Calculated properties

Within the learned potential PET-MAD, at its own relaxed structure and not DFT's, MgOsAs₂O₆ (P312) is found to have an equilibrium volume predicted by a machine-learned interatomic potential of 17.94 Å³/atom, a formation energy from a machine learning potential at its own optimized geometries of -1.454 eV per atom and a formation energy with respect to competing phases, with relaxations and energies from the same ML interatomic potential of 148 meV/atom. intermetallic Pa₃Sn₄ (I-43d) was studied in the learned potential PET-MAD, at its own relaxed structure and not DFT's, where its equilibrium volume predicted by a machine-learned interatomic potential equals 27.37 Å³/atom, its formation energy from a machine learning potential at its own optimized geometries equals -0.285 eV per atom and its formation energy with respect to competing phases, with relaxations and energies from the same ML interatomic potential equals 162 meV/atom. Within the learned potential PET-MAD, at its own relaxed structure and not DFT's, SrTa₂As₂O₉ (R32) is found to have an equilibrium volume predicted by a machine-learned interatomic potential of 13.85 Å³/atom, a formation energy from a machine learning potential at its own optimized geometries of -2.469 eV per atom and a formation energy with respect to competing phases, with relaxations and energies from the same ML interatomic potential of 103 meV/atom. intermetallic La₂Cu₂BeGa₃ (Amm2) was studied in the learned potential PET-MAD, at its own relaxed structure and not DFT's, where its equilibrium volume predicted by a machine-learned interatomic potential equals 19.46 Å³/atom, its formation energy from a machine learning potential at its own optimized geometries equals -0.447 eV per atom and its formation energy with respect to competing phases, with relaxations and energies from the same ML interatomic potential equals 76 meV/atom. CrThN2H (P42/mnm) was studied in the learned potential PET-OMATPES, at its own relaxed structure and not DFT's, where its equilibrium volume predicted by a machine-learned interatomic potential equals 11.45 Å³/atom, its formation energy from a machine learning potential at its own optimized geometries equals -1.126 eV per atom and its formation energy with respect to competing phases, with relaxations and energies from the same ML interatomic potential equals 80 meV/atom. Within the learned potential PET-OMat, at its own relaxed structure and not DFT's, the neodymium magnesium indium arsenide Nd₂Mg₄In₂As₇ (P-3m1) is found to have an equilibrium volume predicted by a machine-learned interatomic potential of 27.14 Å³/atom, a formation energy from a machine learning potential at its own optimized geometries of -0.664 eV per atom and a formation energy with respect to competing phases, with relaxations and energies from the same ML interatomic potential of 76 meV/atom. Within the learned potential PET-OMATPES, at its own relaxed structure and not DFT's, ScNiRhH6 (P-6m2) is found to have an equilibrium volume predicted by a machine-learned interatomic potential of 7.61 Å³/atom, a formation energy from a machine learning potential at its own optimized geometries of -0.230 eV per atom and a formation energy with respect to competing phases, with relaxations and energies from the same ML interatomic potential of 122 meV/atom. LiFeCoGe (F-43m) was studied in the learned potential PET-OMATPES, at its own relaxed structure and not DFT's, where its equilibrium volume predicted by a machine-learned interatomic potential equals 11.63 Å³/atom, its formation energy from a machine learning potential at its own optimized geometries equals -0.174 eV per atom and its formation energy with respect to competing phases, with relaxations and energies from the same ML interatomic potential equals 93 meV/atom. Within the learned potential PET-MAD, at its own relaxed structure and not DFT's, LuSb2S4I (P21/m) is found to have an equilibrium volume predicted by a machine-learned interatomic potential of 28.70 Å³/atom, a formation energy from a machine learning potential at its own optimized geometries of -0.917 eV per atom and a formation energy with respect to competing phases, with relaxations and energies from the same ML interatomic potential of 41 meV/atom. Within the learned potential PET-OMATPES, at its own relaxed structure and not DFT's, UNCl₂ (Immm) is found to have an equilibrium volume predicted by a machine-learned interatomic potential of 25.05 Å³/atom, a formation energy from a machine learning potential at its own optimized geometries of -1.825 eV per atom and a formation energy with respect to competing phases, with relaxations and energies from the same ML interatomic potential of 121 meV/atom. the lithium copper sulfide Li₄Cu₅S₅ (R3m) was studied in the learned potential PET-MAD, at its own relaxed structure and not DFT's, where its equilibrium volume predicted by a machine-learned interatomic potential equals 15.88 Å³/atom, its formation energy from a machine learning potential at its own optimized geometries equals -0.642 eV per atom and its formation energy with respect to competing phases, with relaxations and energies from the same ML interatomic potential equals 146 meV/atom. the barium manganese arsenide BaMnAs₂ (Cmcm) was studied in the learned potential PET-OMATPES, at its own relaxed structure and not DFT's, where its equilibrium volume predicted by a machine-learned interatomic potential equals 26.21 Å³/atom, its formation energy from a machine learning potential at its own optimized geometries equals -0.928 eV per atom and its formation energy with respect to competing phases, with relaxations and energies from the same ML interatomic potential equals 23 meV/atom. Li2PdP (P4/nmm) was studied in the learned potential PET-MAD, at its own relaxed structure and not DFT's, where its equilibrium volume predicted by a machine-learned interatomic potential equals 12.94 Å³/atom, its formation energy from a machine learning potential at its own optimized geometries equals -0.608 eV per atom and its formation energy with respect to competing phases, with relaxations and energies from the same ML interatomic potential equals 130 meV/atom. Within the learned potential PET-MAD, at its own relaxed structure and not DFT's, the barium copper titanium oxide Ba₂CuTiO₅ (P4/mmm) is found to have an equilibrium volume predicted by a machine-learned interatomic potential of 13.86 Å³/atom, a formation energy from a machine learning potential at its own optimized geometries of -2.671 eV per atom and a formation energy with respect to competing phases, with relaxations and energies from the same ML interatomic potential of 69 meV/atom. the lithium iron uranium oxide Li₃Fe₃U₂O₁₂ (I-4m2) was studied in the learned potential PET-OMATPES, at its own relaxed structure and not DFT's, where its equilibrium volume predicted by a machine-learned interatomic potential equals 10.98 Å³/atom, its formation energy from a machine learning potential at its own optimized geometries equals -2.354 eV per atom and its formation energy with respect to competing phases, with relaxations and energies from the same ML interatomic potential equals 93 meV/atom. Within the learned potential PET-MAD, at its own relaxed structure and not DFT's, CsAgTe2 (P4/nmm) is found to have an equilibrium volume predicted by a machine-learned interatomic potential of 36.01 Å³/atom, a formation energy from a machine learning potential at its own optimized geometries of -0.633 eV per atom and a formation energy with respect to competing phases, with relaxations and energies from the same ML interatomic potential of 18 meV/atom.